According to DFT (PBEsol), BaHfSb$_2$O$_8$ [C2/m] (+0.75% biaxial strain in the (001) plane) has a strain energy per atom of 0.368 meV/atom and a mean in-plane stress σ$_∥$ (positive = tensile) of 0.700 GPa.

According to HSE06 hybrid DFT, V$_3$CAs [Cmcm] has a theoretical band-gap energy of 0.00 eV.

At the PBEsol+DMFT level, Ti$_2$MnFeIr$_2$Al$_2$ [P$\bar{4}$m2] (on the lattice of Hf2MnFeIr2Al2) shows a largest persistent d-electron local moment in the paramagnet of 1.502 μ_B, a largest instantaneous d-electron local moment of 2.354 μ_B and a ratio of the quasiparticle effective mass to the band mass of 2.086.

At the DFT (PBEsol) level, P2-sodium cobalt oxide shows an electron effective mass of 1.05 m_0.

At the r2SCAN meta-GGA level, silver iodide (AgI$_3$) [R$\bar{3}$m] (at 3 GPa) shows a lattice parameter along the a axis of 4.248 Å, a unit-cell parameter c of 27.11 Å, a density of 5.747 g/cm^3, an avg. NN distance r$_{NN}$ of 2.907 Å, a distance from iodine to the closest atom in its first coordination shell of 2.897 Å and a distance from iodine to the furthest atom in its first coordination sphere of 2.940 Å.

According to PET-OMAD-S (machine-learned potential), ScAuIn$_5$ intermetallic [P4/mmm] has a heat of formation of -0.25 eV per atom.

According to DFT (PBEsol), Pd2In [C2/m] has a DOS near E$_F$ (about ±0.2 eV) of 0.293 states/eV per atom, a Voigt–Reuss–Hill shear modulus of 53.65 GPa, a Hill-averaged Young's modulus of 144.5 GPa, a Poisson's ratio (Voigt–Reuss–Hill average) of 0.347, a longitudinal acoustic velocity (polycrystalline average) of 4.513 km s⁻¹ and a S-wave velocity of the polycrystalline material of 2.185 km s⁻¹.

According to PBEsol+DMFT, hafnium vanadium magnesium carbide (HfV$_3$Mg$_2$C$_2$) [P3m1] has a largest persistent d-electron local moment in the paramagnet of 0.273 μ_B, a largest instantaneous d-electron local moment of 1.853 μ_B and a ratio of the quasiparticle effective mass to the band mass of 1.208.

At the DFT (PBEsol) level, RbAsF4 [C2] shows a Voigt–Reuss–Hill shear modulus of 4.94 GPa, a Hill-averaged Young's modulus of 13.41 GPa, a Poisson's ratio (Voigt–Reuss–Hill average) of 0.356, a longitudinal acoustic velocity (polycrystalline average) of 2.529 km s⁻¹ and a S-wave velocity of the polycrystalline material of 1.196 km s⁻¹.

According to DFT-LDA, CuRuFeAl [F-43m] has a cell volume per atom of 12.0 Å³/atom.

According to r2SCAN meta-GGA, Cd6Au [R-3] (on the lattice of Cd6Cu) has a bulk elastic modulus of 67 GPa.

According to AM05, Ta$_5$WCo$_4$ intermetallic [P4/mmm] (remark: doubtful: it includes the strain energy of another functional's geometry) has a heat of formation of -0.09 eV per atom.